| crystal | symmetry | system | method | result |
|---|---|---|---|---|
| TiAu4 | C2/m | Pb substituting for Au, 1 in 24 | r²SCAN | average DOS within approximately ±0.4 eV of the Fermi level 0.691 states/eV per atom |
| ZnCdSi2As4 | I-4 | Tl_Cd center, site fraction 1/5 | r²SCAN | unit-cell parameter a 5.780 Å; cell parameter along the c axis 11.01 Å; average distance from the impurity site to the 4 nearest atoms 2.716 Å; lattice volume change on a per-atom basis 1.265 % |